compound, symmetry, method, result
K4OCl2, C2/m, r2SCAN, volume 26.6 Å³/atom
LiAlTe2, I-42d, r2SCAN, energy of formation -0.86 eV/atom
Ta2W2Al11, C2/m, r2SCAN, "spin polarisation of the current, negative for the minority spin 0.0 %; lowest plasma frequency of any direction 1.43 eV; highest plasma frequency of any direction 2.09 eV; resistivity times mean free path 38.1 10⁻¹⁶ Ω m²; resistivity times mean free path, along the best axis 28.3 10⁻¹⁶ Ω m²; resistivity times mean free path, along the worst axis 54.8 10⁻¹⁶ Ω m²"
Li4BN5, No. 12, r2SCAN, volume 10.6 Å³/atom